O vacancy with added Cl near the amorphous SiO2/amorphous InGaZnO4 interface (model 2), at a depth of 5.7 Å in amorphous SiO2 from interface 1 by r²SCAN (remark: one site in one model; one charge is only metastable; the same calculation in HSE06 missed its lab check) -> thermodynamic charge-state transition energy (+1/0) measured from the valence band top of amorphous InGaZnO4 2.81 eV
oxygen vacancy near the a-Al2O3/a-InGaZnO4 interface, at a depth of 0.6 Å in amorphous Al2O3 from interface 1 by TASK (remark: one site in one model; one charge is only metastable; a lower structure may be missing; the same calculation in HSE06 missed its lab check) -> thermodynamic charge-state transition energy (+2/0) measured from the valence band top of amorphous InGaZnO4 3.71 eV